Calculated properties

Within PBE0-D3(BJ)//ωB97X-D3(BJ), gaseous BH(NMe2) (name: (dimethylamido)hydridoboron) (remark: not checked against measurements; the ion is at best metastable) is found to have an adiabatic EA of -0.22 eV and a vertical electron detachment energy of the anion of 0.01 eV. Within PBE0-D3(BJ)//ωB97X-D3(BJ), gaseous SF6 (name: sulfur hexafluoride) (remark: this method's mean absolute error is over its lab check's limit) is found to have an adiabatic EA of 1.47 eV. gaseous C2HF5 (name: pentafluoroethane) was studied in ωB97M-V//ωB97X-D3(BJ) (remark: not checked against measurements; the ion is at best metastable), where its adiabatic electron affinity (anion optimises to a greatly stretched structure) equals -0.83 eV and its VDE (pronounced bond lengthening in the anion) equals 2.58 eV. Within r2SCAN-D4//ωB97X-D3(BJ), gaseous Sn(allyl)Me3 (name: (allyl)trimethyltin) (remark: not checked against measurements; the ion is at best metastable) is found to have an adiabatic EA of -0.20 eV and a vertical electron detachment energy of the anion of 0.84 eV. gaseous BMe(AsH3) (name: (arsine)(methyl)boron) was studied in B2GP-PLYP-D3(BJ)//ωB97X-D3(BJ) (remark: not checked against measurements; a ground state's spin is unsure; spin-contaminated; the ion is at best metastable), where its adiabatic EA equals 0.10 eV. Within PBE0-D3(BJ)//ωB97X-D3(BJ), gaseous SiFCl2Br (name: bromodichlorofluorosilane) (remark: not checked against measurements) is found to have an adiabatic EA of 0.92 eV and a vertical electron detachment energy of the anion of 2.89 eV. Within ωB97M-V//ωB97X-D3(BJ), gaseous InMe(AsH3) (name: (arsine)(methyl)indium) (remark: not checked against measurements; more diffuse functions might bind the anion more) is found to have an adiabatic EA of 0.08 eV and a vertical electron detachment energy of the anion of 0.19 eV. Within PBE0-D3(BJ)//ωB97X-D3(BJ), gaseous BH (name: boron monohydride) (remark: not checked against measurements; more diffuse functions might bind the anion more) is found to have an adiabatic EA of 0.38 eV and a vertical electron detachment energy of the anion of 0.37 eV.